Computed values

Within derived from HSE06 and from an estimate of the branch point (r2SCAN), PbHg<sub>3</sub>CdZn<sub>4</sub>Sn<sub>3</sub>O<sub>16</sub> [P1] is found to have a shifted branch-point energy relative to the conduction band minimum of 1.160 eV.
Within derived from HSE06 and from an estimate of the branch point (r2SCAN), InSn<sub>2</sub>ON<sub>3</sub> [R-3m] is found to have a shifted branch-point energy relative to the conduction band minimum of 0.34 eV.
MgIn<sub>2</sub>GeN<sub>4</sub> [I-42m] was studied in derived from HSE06 and from an estimate of the branch point (r2SCAN), where its shifted branch-point energy relative to the conduction band minimum equals 0.11 eV.
BiGaGe<sub>7</sub>O<sub>18</sub> [P4<sub>2</sub>nm] was studied in derived from HSE06 and from an estimate of the branch point (r2SCAN), where its shifted branch-point energy relative to the conduction band minimum equals 0.98 eV.
Within derived from HSE06 and from an estimate of the branch point (r2SCAN), InAlN2 [Pna21] is found to have a shifted branch-point energy relative to the conduction band minimum of -0.31 eV.